* Sn2Ti6O in P-3m1, #164: r²SCAN+rVV10 DOS near EF (about ±0.4 eV) 0.902 states/eV per atom
* RhPd3Y2Ge4 in P-4m2, #115, Vac(Pd)^0 center (5-fold site), calculated in a cell of 40 atoms: optB88-vdW DOS near EF (about ±0.4 eV) 0.520 states/eV per atom